DFT results

With r2SCAN meta-GGA, we obtain for the (201) surface of PtAsP (space group P213) a surface energy of 1.7 J/m².

With r2SCAN meta-GGA, we obtain for AlW(221) (space group Fd-3m, no. 227) a surface energy of 2.4 J/m².

With r2SCAN+rVV10, we obtain for CdTl2SiTe4(110) (space group I-42m, no. 121) a surface energy of 0.3 J/m².

With r2SCAN meta-GGA, we obtain for C6H5N3(100) (space group Pna2_1, no. 33) a surface energy of 0.0 J/m².

Calculations on the (12-1) surface of Ga15Sn8NbO32 (space group P1) with r2SCAN meta-GGA (remark: perhaps lowered by a distortion) yield a surface energy of 0.7 J/m².

Calculations on FeTaAs(013) (space group Pnma, no. 62) with r2SCAN meta-GGA yield a surface energy of 1.5 J/m².

Calculations on VPbKO4(100) (space group Pnma, no. 62) with r2SCAN meta-GGA yield a surface energy of 0.3 J/m².

Calculations on Sc4TlSe3(10-13) (space group P6_3/mmc, no. 194) with r2SCAN meta-GGA yield a surface energy of 0.9 J/m².

Calculations on the (10-10) surface of YInO3 (space group P63cm) with r2SCAN+rVV10 yield a surface energy of 1.4 J/m².

With r2SCAN meta-GGA, we obtain for the (100) surface of ErBi (space group Fm-3m) a surface energy of 0.6 J/m².

With DFT (PBEsol), we obtain for the (110) surface of Pt3Ge2 (space group Cmcm) a surface energy of 1.1 J/m².

With DFT (PBEsol), we obtain for AlTi4Ge7(114) (space group I-4m2, no. 119) a surface energy of 1.4 J/m².

With r2SCAN meta-GGA, we obtain for the (010) surface of Ba15CaO4F24 (space group Cm) a surface energy of 0.5 J/m².

With r2SCAN meta-GGA, we obtain for the (010) surface of Sr16RuSi7O32 (space group P1) a surface energy of 0.8 J/m².

Calculations on chalcopyrite MgSiP2(103) with r2SCAN meta-GGA yield a surface energy of 1.0 J/m².

Calculations on ZnSrGe2(111) (space group Cmcm, no. 63) with r2SCAN meta-GGA yield a surface energy of 0.7 J/m².

Calculations on SmTl9Te6(110) (space group I4/m, no. 87) with r2SCAN+rVV10 yield a surface energy of 0.3 J/m².

Calculations on the (130) surface of CsSmCdSe3 (space group Cmcm) with r2SCAN+rVV10 yield a surface energy of 0.4 J/m².

Calculations on Ir2Zr4N(210) (space group Fd-3m, no. 227) with r2SCAN meta-GGA yield a surface energy of 2.2 J/m².

With r2SCAN meta-GGA, we obtain for Ni5O12As2(100) (space group C2/m, no. 12) a surface energy of 0.9 J/m².

With r2SCAN meta-GGA, we obtain for GaZr2Sb3(001) (space group P-4m2, no. 115) a surface energy of 0.8 J/m².

Calculations on Ga4Mn3(001) (space group C2/m, no. 12) with r2SCAN meta-GGA yield a surface energy of 1.2 J/m².

Calculations on SnAgEr(10-12) (space group P6_3mc, no. 186) with r2SCAN+rVV10 yield a surface energy of 1.4 J/m².

Calculations on the (101) surface of Cu16Zn8SnGe7S32 (space group P-42m) with r2SCAN meta-GGA yield a surface energy of 0.6 J/m².